DFT results

Calculations on Ba2Se3S (P1) with r2SCAN+rVV10 and r2SCAN yield a frequency of the most intense IR-active phonon of 122 cm-1, an intensity of the strongest IR band of 151 km/mol, a total intensity of the IR-active modes of 673 km/mol and a maximum polar LO phonon wavenumber of 358 cm-1.
Calculations on monoclinic Li4P2O8·4H2O (P2_1/c) with r2SCAN yield a frequency of the most intense IR-active phonon of 3581 cm-1, an intensity of the strongest IR band of 2028 km/mol, a total intensity of the IR-active modes of 15154 km/mol and a maximum polar LO phonon wavenumber of 3710 cm-1.
Calculations on monoclinic Y5Nb2O12 (C2/m) with r2SCAN and HSE06 yield a frequency of the most intense IR-active phonon of 257 cm-1, an intensity of the strongest IR band of 2049 km/mol, a total intensity of the IR-active modes of 19011 km/mol and a maximum polar LO phonon wavenumber of 759 cm-1.
Calculations on PbFCl-type zirconium oxysulfide with r2SCAN yield a frequency of the most intense IR-active phonon of 378 cm-1, an intensity of the strongest IR band of 1279 km/mol, a total intensity of the IR-active modes of 3110 km/mol and a maximum polar LO phonon wavenumber of 642 cm-1.